Calculated properties

## Sc4BS3 (Cmmm)
HSE06 results
ΔHf: -1.8 eV/atom

## chalcopyrite CuBS2, [110] axis strained by +1%, remaining dimensions unchanged
PBEsol results
wavenumber of the lowest-lying optical phonon at the Brillouin zone centre (negative if imaginary): 101.2 1/cm
⟨ε∞⟩: 8.642
long-wavelength index of refraction (isotropic average): 2.940

## BiVNbTi (I4/mmm), biaxially strained by +1% in the (100) plane
r2SCAN results
remark: without LO-TO splitting
top zone-centre optical mode: 248 1/cm

## Ir6WTa (P-6m2)
LDA results
calculated bandgap: 0.0 eV

## Sn2P2TeSe (Imm2)
r2SCAN results
theoretical density: 5.406 g/cm3
mean nearest-neighbour distance: 2.685 Å
lattice constant a: 3.739 Å
b lattice parameter: 4.906 Å
lattice parameter c: 16.94 Å
average nearest-neighbor distance at the 9-coordinate Sn site: 3.150 Å

## ZnPdLaGe2 (I-4m2)
HSE06 results
remark: doubtful: it includes the strain energy of another functional's geometry
ΔHf: -0.8 eV/atom

## Sc2S2Te (Immm)
r2SCAN results
remark: without LO-TO splitting
top zone-centre optical mode: 330 1/cm

## Y3SbS2 (Immm)
MACE-MPA-0 (machine-learned potential) results
ΔHf: -1.7 eV/atom

## Al2GaB2Sb5 (Imm2)
HSE12 results
calculated bandgap: 0.8 eV

## GaCuPdIr (F-43m), at 5 gigapascals
HSE12s results
remark: without LO-TO splitting
top zone-centre optical mode: 228 1/cm

## InCuPt2 (I4/mmm)
PBEsol results
volume: 15 Å^3/atom

## ZnLaPO (R-3m), [11-20] axis strained by -4.5%, remaining dimensions unchanged
MACE-MPA-0 (machine-learned potential) results
wavenumber of the lowest-lying optical phonon at the Brillouin zone centre (negative if imaginary): 75.17 1/cm

## SnZnLi2S4 (I-42m)
PBEsol results
stiffness matrix element C33: 57.32 GPa
stiffness matrix element C44: 21.18 GPa
VRH Poisson's ratio: 0.319
polycrystalline longitudinal sound velocity: 4.632 km/s
shear sound speed (polycrystalline): 2.388 km/s
Debye temperature (elastic): 289.7 K

## CoPt8 (I4/mmm)
PET-OMat-S (machine-learned potential) results
remark: without LO-TO splitting
top zone-centre optical mode: 171 1/cm

## BaAuNaTe2 (P2/c)
PBEsol results
ΔHf: -1.0 eV/atom

## ScAuTe2 (I-42d)
r2SCAN results
harmonic mean of the directional hole effective masses: 1.034 mₑ

## černýite (copper cadmium tin sulphide), at 3 gigapascals
r2SCAN results
volume: 20 Å^3/atom

## Bi3SbSe2Te4 (R3m)
vdW-DF3-opt1 results
me*: 0.13 mₑ

## HgNa3F6 (R3)
r2SCAN results
wavenumber of the lowest-lying optical phonon at the Brillouin zone centre (negative if imaginary): 13.17 1/cm

## SnZrHfS6 (Cm)
LDA results
me*: 0.57 mₑ

## Mg3BeS2Te2 (R3m)
HSE06 results
calculated bandgap: 2.4 eV

## Zn2Cd3Te5 (I-4m2)
LDA results
remark: doubtful: it includes the strain energy of another functional's geometry
ΔHf: -0.3 eV/atom

## SnSTe (P63mc), under uniaxial strain of -1% in the [1-100] direction
HSE06+D3(BJ) results
wavenumber of the lowest-lying optical phonon at the Brillouin zone centre (negative if imaginary): 30.87 1/cm

## In4GeSb2S (I-42m)
PBEsol results
wavenumber of the lowest-lying optical phonon at the Brillouin zone centre (negative if imaginary): 39.33 1/cm

## GeHfO3 (R3m)
PBEsol results
ΔHf: -2.6 eV/atom

## MnFe2Ni3 (P2/m)
rVV10+SOC results
calculated bandgap: 0.0 eV

## SrMgSb (I4/mmm), at 8 GPa
PBEsol results
remark: without LO-TO splitting
top zone-centre optical mode: 274 1/cm

## Sc2SiS (R-3m)
PBEsol results
bulk modulus B0: 90 GPa

## GaW2Si3 (P4mm)
PBEsol results
density of electronic states g(E) within roughly 0.2 eV on either side of the Fermi level: 0.321 states/eV per atom
polycrystalline shear modulus in the Voigt-Reuss-Hill approximation: 156.3 GPa
Hill Young's modulus EH: 377.6 GPa
stiffness matrix element C11: 329.4 GPa
stiffness matrix element C12: 185.0 GPa
stiffness matrix element C13: 116.5 GPa

## wurtzite boron monoarsenide (P63mc), under uniaxial strain of -3% in the [0001] direction
CHGNet 0.3.0 (machine-learned potential) results
strain energy: 6.330 meV atom⁻¹
uniaxial stress σ (positive in tension): -4.795 GPa

## magnesium carbodiimide (R-3m), biaxially strained by -1% in the (11-20) plane
optB86b-vdW results
calculated direct band gap: 4.598 eV

## Rh2CaMgGe2 (P4mm)
PBEsol results
wavenumber of the lowest-lying optical phonon at the Brillouin zone centre (negative if imaginary): 130.2 1/cm
phonon-limited basal-plane resistivity at room temperature: 37.38 μΩ·cm
c-axis electron-phonon resistivity at room temperature: 37.92 μΩ·cm
total EPC strength λ: 0.436
electron mean free path (EMFP) at room temperature: 5.515 nm